Simulation summary

tetragonal CSe₂ (P4₂/mnm, tetragonal), P = 1.5 GPa | optB88-vdW | theoretical bandgap: 1.55 eV
rhombohedral LaSn₂BiO₆ (R3̄, rhombohedral) | LDA (remark: doubtful: it includes the strain energy of another functional's geometry) | E_form: -1.67 eV/atom
tetragonal Ti₄CrN₅ (I4/mmm, tetragonal) | MACE-MPA-0 (machine-learned potential) | E_form: -1.51 eV/atom
triclinic C₈H₅ClN₄ (P1̄, triclinic), +1% equibiaxial strain in (001) | TM | theoretical bandgap: 2.82 eV
cubic ordered Zr₀.₇₅Ti₀.₂₅O₂ (P4̄3m, cubic) | PET-OMAD-S (machine-learned potential) | mean atomic volume: 10.7 Å³/atom
Ni3Al3Si (R-3m) | optB86b-vdW (remark: doubtful: it includes the strain energy of another functional's geometry) | E_form: -0.50 eV/atom
tetragonal Sr₂CdO₃ (I4/mmm, tetragonal) | HSE06 | average electron effective mass: 0.34 m0
rhombohedral ordered GaP₀.₄As₀.₄Sb₀.₂ (R3m, rhombohedral) | PET-OMAD-S (machine-learned potential) | Hill-averaged shear modulus G_H: 35.91 GPa | Young's modulus E in the Hill approximation: 90.98 GPa | elastic stiffness coefficient c11: 118.2 GPa | elastic stiffness coefficient c12: 41.28 GPa | elastic stiffness coefficient c13: 33.66 GPa | elastic stiffness coefficient c33: 131.8 GPa
hexagonal BaPtO₃ (P6₃/mmc, hexagonal) | HSE06 | theoretical smallest valence-to-conduction band gap at the same k-point: 3.843 eV
In2Ga2AlSb5 (C2) | PET-OMat-S+D3(BJ) (machine-learned potential) | Hill-averaged shear modulus G_H: 22.88 GPa | Young's modulus E in the Hill approximation: 58.91 GPa | highest phonon frequency at q = 0 for the cell used in the calculation: 313.9 cm-1 | energy relative to the I4̄m2 ordering: -1.598 meV/atom | Hill-averaged Poisson ratio: 0.287 | calculated Vickers hardness (empirical relation): 3.455 GPa
MnPtCu2 (P4/mmm), at 10 GPa | PBEsol+SOC | theoretical bandgap: 0.00 eV
tetragonal MnLi₂SiTe₄ (I4̄2m, tetragonal) | PET-OMat-S (machine-learned potential) | bulk modulus B: 28 GPa